{"formula": "ordered AgCl0.5I0.5", "sg": "I-42d, no. 122", "xc": "GFN1-xTB (tight binding)", "Debye temperature from elastic wave velocities [K]": 128.1}
{"formula": "InGa2As2Sb", "sg": "Cm", "xc": "PET-OMat-S (machine-learned potential)", "Debye temperature from elastic wave velocities [K]": 258.7}
{"formula": "AuPd2Ta", "sg": "Fmmm, no. 69", "xc": "HSE12s", "Debye temperature from elastic wave velocities [K]": 293.2}
{"formula": "MgKSbBr5Cl", "sg": "P1, no. 1", "xc": "HSE06 hybrid DFT", "Debye temperature from elastic wave velocities [K]": 133.0}
{"formula": "TlMgCsTe2", "sg": "C2/m, no. 12", "xc": "r2SCAN meta-GGA", "Debye temperature from elastic wave velocities [K]": 115.6}
{"formula": "Lu3Li3SeS5", "sg": "Cm, no. 8", "xc": "HSE06 hybrid DFT", "Debye temperature from elastic wave velocities [K]": 294.6}
{"formula": "BiGdO4", "sg": "P2_1/c, no. 14", "xc": "r2SCAN meta-GGA", "Debye temperature from elastic wave velocities [K]": 362.1}
{"formula": "Nb10Ta", "sg": "C2/m, no. 12", "xc": "DFT (PBEsol)", "Debye temperature from elastic wave velocities [K]": 236.3}
{"formula": "Ba3Pd3Cu", "sg": "C2/m", "xc": "DFT (PBEsol)", "Debye temperature from elastic wave velocities [K]": 161.9}
{"formula": "InAgS2O8", "sg": "C2/m, no. 12", "xc": "MACE-MPA-0 (machine-learned potential)", "Debye temperature from elastic wave velocities [K]": 287.5}
{"formula": "Ga3Zn6Au3Sr2Ba", "sg": "Fmm2, no. 42", "xc": "MACE-MPA-0 (machine-learned potential)", "Debye temperature from elastic wave velocities [K]": 185.6}
{"formula": "Ga6PAs5", "sg": "C2, no. 5", "xc": "PET-OMat-S (machine-learned potential)", "Debye temperature from elastic wave velocities [K]": 330.9}
{"formula": "Sr3CaAu2Zn6", "sg": "Pm", "xc": "PET-OMat-S (machine-learned potential)", "Debye temperature from elastic wave velocities [K]": 185.9}
{"formula": "Ga3AuRh", "sg": "C2/m, no. 12", "xc": "DFT (PBEsol)", "Debye temperature from elastic wave velocities [K]": 233.1}
{"formula": "CuCo6Ti5", "sg": "Immm, no. 71", "xc": "DFT (PBEsol)", "Debye temperature from elastic wave velocities [K]": 383.9}
{"formula": "Mg4BC", "sg": "P3m1", "xc": "PET-OMat-S (machine-learned potential)", "Debye temperature from elastic wave velocities [K]": 578.1}
{"formula": "Zr4SiC2", "sg": "Cmcm", "xc": "r2SCAN meta-GGA", "Debye temperature from elastic wave velocities [K]": 536.1}
{"formula": "Ga5AgCa2", "sg": "Cmcm, no. 63", "xc": "r2SCAN meta-GGA", "Debye temperature from elastic wave velocities [K]": 303.9}
{"formula": "Yb4H4BrCl3", "sg": "I4mm", "xc": "HSE06 hybrid DFT", "Debye temperature from elastic wave velocities [K]": 180.6}
{"formula": "SnZn5CaLi5", "sg": "Cm, no. 8", "xc": "PET-MAD-S 1.6 (machine-learned potential)", "Debye temperature from elastic wave velocities [K]": 226.9}
{"formula": "LaLi2NaP2", "sg": "P-3m1, no. 164", "xc": "DFT (PBEsol)", "Debye temperature from elastic wave velocities [K]": 439.7}
{"formula": "Nb2TaSi6", "sg": "C222, no. 21", "xc": "PET-OMAD-S (machine-learned potential)", "Debye temperature from elastic wave velocities [K]": 568.4}
{"formula": "Mg3CdS4", "sg": "P-43m", "xc": "PBEsol+D3(BJ)", "Debye temperature from elastic wave velocities [K]": 278.8}
{"formula": "RhIrW2", "sg": "P4/mmm, no. 123", "xc": "DFT (PBEsol)", "Debye temperature from elastic wave velocities [K]": 428.5}